{"formula": "the gas-phase dissociation LaH(OMe)2⁻ → La(OMe)2⁻ + H", "xc": "ωB97M-V//ωB97X-D3(BJ)", "remark": "not checked against measurements", "ΔE_diss(0 K) [eV]": 2.66}
{"formula": "CaHfO3 perovskite", "case": "(001) film at 0% biaxial strain, space group P21/m", "xc": "DFT (LDA)", "remark": "not checked against measurements; functionals give different space groups", "energy of the strained cell relative to the stress-free cell [meV per formula unit]": 0.2, "average in-plane normal stress (positive in tension) [GPa]": 0.1}
{"formula": "the reaction Al(CH3)3Cl* → Al(CH3)2Cl* + CH3* on Al-terminated RuAl(100)", "xc": "RPBE//rev-vdW-DF2", "remark": "an adsorbate has partly split; only an estimate, as no saddle converged", "ETS − EIS, with the adsorbed reactant as initial state [eV]": 0.30}
{"formula": "the aqueous cleavage of the Si-N bond of Si(NH2)3-NH2 (a cluster model of silicon nitride) by water (helped by H3PO4)", "case": "3 further explicit waters, etchant at 1 mol/L, associative path", "xc": "PBE0-D3(BJ)/SMD//B3LYP-D4", "remark": "this method missed its lab check; ωB97M-V's Si-N barriers are far below those from measured etch rates", "ΔG‡ at 25 °C (maximum rise in G from the reactants or any prior minimum) [kJ mol⁻¹]": 39.1, "log10 k (Eyring, per bond, k in s⁻¹, 25 °C, 1 M etchant)": 5.9}
{"formula": "the first transition state in the aqueous cleavage of the Sn-O bond of Sn(OH)3-OIn(OH)2(H2O) (a cluster model of an oxide of In, Ga, Zn or Sn, such as IGZO or ITO) by HF", "case": "3 further explicit waters, etchant at 1 mol/L, a path on which the metal first binds the new group; at this point: Sn-F forms", "xc": "ωB97M-V/SMD//B3LYP-D4", "Wiberg bond index of the Sn–O bond to the leaving group": 0.44, "IAO charge on the central Sn atom [e]": 1.97, "IAO atomic charge on the departing O atom [e]": -0.86, "WBI(Sn–F, forming)": 0.05}
{"formula": "an isolated pair of neutral As and Tc atoms", "case": "lowest electronic state found, relative to the separate atoms", "xc": "scalar-relativistic MP2", "remark": "not checked against measurements", "interatomic potential at 0.45 Å [eV]": 3001.3, "interatomic potential at 0.5 Å [eV]": 2174.0, "interatomic potential at 0.6 Å [eV]": 1143.2, "interatomic potential at 0.7 Å [eV]": 652.3, "interatomic potential at 0.8 Å [eV]": 397.6, "interatomic potential at 0.9 Å [eV]": 251.0}
{"formula": "amorphous In-Ga-Zn oxide (In:Ga:Zn = 5:1:3)", "case": "In atom (neighbours O at 2.11, 2.16, 2.17, 2.21 and 2.46 Å; nearest metal Zn at 3.02 Å; 2.11 Å from the defect) at an O vacancy (charge +1; the missing O was bonded to 3 In and 1 Zn; nearest metals Zn at 1.9 Å, In at 2.1 Å, In at 2.2 Å, In at 2.8 Å and Zn at 3.0 Å)", "xc": "DFT (r2SCAN)", "remark": "not checked against measurements; a learned potential made the glass; it may ionize in a larger cell; this method's Ga and In couplings were 30 to 70% too small in two measured radicals; the isotropic part lacks core polarization; this form is never the stable one in HSE06", "¹¹⁵In Fermi contact hyperfine coupling [MHz]": 1549, "smallest-magnitude principal value of the ¹¹⁵In hyperfine tensor [MHz]": 1511, "¹¹⁵In A-tensor principal value (middle by absolute value) [MHz]": 1513, "largest-magnitude eigenvalue of the In-115 hyperfine matrix [MHz]": 1622}
{"formula": "NH2/NH-terminated β-Si3N4(0001) (6.0 NH2 nm⁻², 6.0 NH nm⁻²)", "case": "band of the bend of CH bonded to two C and Hf (mixed with the C-C stretch of CH bonded to two C and Hf; the highest in wavenumber of 5 such; one mode per cell) at the reacting site after the step N-H* + Hf(MeCp)2Me(OMe) → N-Hf(MeCp)2(OMe)* + CH4, 1.5 nm² cell", "xc": "r²SCAN+rVV10", "remark": "such values missed their lab check in r2SCAN+rVV10; the product may have lower forms", "harmonic vibrational frequency [cm^-1]": 1534, "harmonic frequency with H replaced by D [cm^-1]": 1490}
{"formula": "α-cristobalite SiO2(101) terminated by 4.9 non-geminal single silanol groups per nm²", "case": "reaction O-Sn(NMe2)3* + OH → O-Sn(NMe2)2(OH)* + NMe2 (ligand's substitution by a radical; following O-H* + Sn(NMe2)4 → O-Sn(NMe2)3* + HNMe2; the grafted Sn is bonded to one O of the surface), 1.63 nm² cell", "xc": "ωB97M-V//r²SCAN+rVV10 with a CCSD(T) cluster correction", "remark": "not checked against measurements; an electron probably moves on adsorption; the surface has already gained unpaired spins", "precursor-state adsorption energy before reaction (negative = bound) [eV]": -1.92}
{"formula": "BH2N(C(CH3)(NCH3))(CH3) adsorbed at the (0001) facet of Ru", "xc": "r²SCAN+rVV10//rev-vdW-DF2", "remark": "the same calculation in rev-vdW-DF2 missed its lab check", "chemisorption or physisorption energy (negative if bound) [eV]": -4.02, "energy of formation from BH3(g), NH3(g), CH4(g) and H2(g) [eV]": -0.24}
{"formula": "neutral Tc atom interacting with a neutral In atom in vacuum", "case": "lowest electronic state found, spin-unrestricted", "xc": "scalar-relativistic r²SCAN", "net unpaired electron count at an internuclear distance of 1.4 Å": 0.00, "net unpaired electron count at an internuclear distance of 1.5 Å": 2, "net unpaired electron count at an internuclear distance of 1.6 Å": 2, "net unpaired electron count at an internuclear distance of 1.8 Å": 4, "net unpaired electron count at an internuclear distance of 2 Å": 4}
{"formula": "the reaction SiBr2Cl2* → SiBrCl2* + Br* on Si-terminated NbSi2(10-12)", "xc": "rev-vdW-DF2", "remark": "not checked against measurements", "reaction energy E_rxn, non-interacting separate adsorbates [eV]": -1.46}